## AlCTi3 in Pm-3m, No. 221
SCAN results
electronic DOS in a window of about ±0.4 eV centered on the Fermi energy: 0.638 states/eV per atom

## B4MgSc in Pmmm, No. 47, superlattice, 1/1 stacking
DFT (PBEsol) results
electronic DOS in a window of about ±0.4 eV centered on the Fermi energy: 0.203 states/eV per atom
G_VRH: 166.8 GPa
VRH-averaged elastic modulus E: 380.5 GPa
unscreened plasma energy averaged over polarisation directions: 4.797 eV
(ρλ)_avg over directions: 14.36 10⁻¹⁶ Ω m²
Hill-averaged Poisson ratio: 0.140

## Al8Cu2RhTi in P422, No. 89
DFT (r2SCAN) results
electronic DOS in a window of about ±0.4 eV centered on the Fermi energy: 0.433 states/eV per atom

## As2Co2La in Fmmm, No. 69
DFT (r2SCAN) results
electronic DOS in a window of about ±0.4 eV centered on the Fermi energy: 0.529 states/eV per atom
degree of spin polarisation around EF: -3.52 %
maximum spin magnetic moment on a single atom: 1.035 μB

## Hf4S9TeZr in P3m1, No. 156, +3% strain along the [11-20] axis, no transverse cell relaxation
HSE06+D3(BJ) results
electronic DOS in a window of about ±0.4 eV centered on the Fermi energy: 0.151 states/eV per atom
strain energy per atom: 8.492 meV atom⁻¹
uniaxial tensile stress (negative in compression): 4.059 GPa

## CuAuSb4 in Fdd2
DFT (r2SCAN) results
electronic DOS in a window of about ±0.4 eV centered on the Fermi energy: 0.409 states/eV per atom
max. Γ phonon freq. (computed cell): 181.0 cm⁻¹
mixing energy relative to CuSb2 and AuSb2 in the Pnnm structure: -2.571 meV atom⁻¹

## L10 MnPd in P4/mmm, No. 123, -0.75% strain applied along the [110] axis
SCAN results
electronic DOS in a window of about ±0.4 eV centered on the Fermi energy: 0.411 states/eV per atom
maximum spin magnetic moment on a single atom: 4.177 μB
experiment: unstrained MnPd (CuAuI type, P4/mmm): ordered moment = 4.4 μB (for Mn, 298 K, neutron diffraction)

## CHf2 in Fd-3m, No. 227
SCAN results
electronic DOS in a window of about ±0.4 eV centered on the Fermi energy: 0.358 states/eV per atom

## Ga3N2Sb in Cm, No. 8
DFT (r2SCAN) results
remark: doubtful
electronic DOS in a window of about ±0.4 eV centered on the Fermi energy: 0.143 states/eV per atom

## Y3ZnIn2 in P4/mmm
r2SCAN+SOC results
electronic DOS in a window of about ±0.4 eV centered on the Fermi energy: 0.543 states/eV per atom

## AsGa2In2Sb3 in P4mm, No. 99
r2SCAN+SOC results
electronic DOS in a window of about ±0.4 eV centered on the Fermi energy: 0.356 states/eV per atom

## Hf3Ru4Sb4Zr in P-43m, No. 215
DFT (LDA) results
electronic DOS in a window of about ±0.4 eV centered on the Fermi energy: 1.034 states/eV per atom
mixing energy relative to HfRuSb and ZrRuSb in the F-43m structure: -0.320 meV atom⁻¹

## Pd2Si in P4/nmm, No. 129
r2SCAN+SOC results
electronic DOS in a window of about ±0.4 eV centered on the Fermi energy: 0.160 states/eV per atom

## Al2C4Ta3Ti3 in P-3m1, No. 164
DFT (r2SCAN) results
electronic DOS in a window of about ±0.4 eV centered on the Fermi energy: 0.291 states/eV per atom

## BeCu2SnTe4 in I-42m, No. 121
DFT (r2SCAN) results
electronic DOS in a window of about ±0.4 eV centered on the Fermi energy: 0.155 states/eV per atom

## GeMn2SnSr2 in Imma, No. 74
rev-vdW-DF2+SOC results
remark: not the ground state
electronic DOS in a window of about ±0.4 eV centered on the Fermi energy: 0.876 states/eV per atom
maximum spin magnetic moment on a single atom: 3.283 μB
largest absolute orbital contribution to an atom's magnetic moment: 0.038 μB